* pristine monoclinic HfO2(001), surface Hf atom (bonded to 6 O, and to Cl of the adsorbate; 1.1 Å below the adsorbate-free surface's top heavy atom) beside intact adsorbed TiCl4, coverage 0.95 per nm²: HSE06 ΔSCF on r2SCAN+rVV10 geometries (remark: its lab check passed, but had no case like this; the surface is metastable, as it has a lower form; at best metastable, as a reacted form is lower; less sure for a transition metal in a compound) Hf 4f7/2 binding energy shift relative to the substrate peak 0.46 eV